Simulation summary

According to r2SCAN, the (11-20) surface of rhombohedral ordered Cd0.6Hg0.4Se (space group R3m) (8.6 Å film) has an electron affinity of 4.47 eV.

At the vdW-DF3-opt1 level, the (001) surface of orthorhombic Bi1 Cl1 F2 (space group Cmcm) (10.8 Å film) shows an electron affinity of 4.85 eV.

According to HSE06, the (110) surface of cubic Br6 Fr2 K1 Y1 (space group Fm-3m) (12.4 Å film) has an electron affinity of 2.14 eV.

At the HSE12s level, the (111) surface of cubic cesium hexabromohafnate (6.2 Å film) shows an electron affinity of 2.48 eV.

According to r2SCAN, the (001) surface of triclinic Hf3 Lu4 O12 (space group P-1) (12.4 Å film) has an electron affinity of 2.19 eV.

According to HSE06, the (100) surface of tetragonal Br1 Cl3 Cs2 Sn1 (space group I4mm) (11.0 Å film) has an electron affinity of 2.10 eV.

At the HSE06 level, the (001) surface of monoclinic Mg1 O6 Si2 Zn1 (space group C2/c) (9.9 Å film) shows an electron affinity of 3.36 eV.

According to HSE12, the (110) surface of rock-salt gallium mononitride (space group Fm-3m) (10.5 Å film) has an electron affinity of 4.24 eV. When GaN (P63mc) is measured, the electron affinity is 4.11 eV.

At the rVV10 level, a sheet of triclinic B1 O3 Sb1 (space group P-1) (4 layers) shows an electron affinity of 2.93 eV.

At the PBEsol level, the (100) surface of monoclinic sodium carbodiimide (space group C2/m) (14.2 Å film) shows an electron affinity of 1.69 eV.

At the r²SCAN+D4 level, the (110) surface of Ca2AuN (space group Cmcm) (6.8 Å film) shows an electron affinity of 2.28 eV.

According to PBEsol, the (100) surface of K2S3 (space group Cmc21) (3.6 Å film) has an electron affinity of 2.92 eV.